DFT results

r2SCAN on HSE06 geometries predicts that mercury at the indium position (Hg_In) in bixbyite indium oxide (charge 0, spin 1/2, on the In site with 6 O at a mean 2.19 Å, about C2 symmetry, nucleus: In with 6 O at 2.14 to 2.23 Å, 4.35 Å from the atom with the most spin, mean of 2 alike) has a quadrupolar coupling constant CQ of ¹¹⁵In of -131 MHz and a site spin magnetisation (Voronoi-cell integration) of -0.002 electrons.